First-principles data

TaCo7 [Fm-3m], tantalum-site molybdenum, substituted fraction x = 1/4 by BEEF-vdW (remark: doubtful: it includes the strain energy of another functional's geometry) → substitution energy E_sub 0.74 eV
NaGaGeO4 [I-4], gallium-site aluminum, substituted fraction x = 1/5 by DFT-PBEsol → substitution energy E_sub -2.85 eV
HfSn3S5Se3 [Cm], selenium-site bromine (site 2 of 3), substituted fraction x = 1/6 by DFT (LDA) (remark: doubtful: it includes the strain energy of another functional's geometry) → substitution energy E_sub -0.93 eV
IrNiSi4 [R-3m], Sb substituting for Si (4-fold site), 1 in 16 by DFT-r2SCAN → substitution energy E_sub 1.83 eV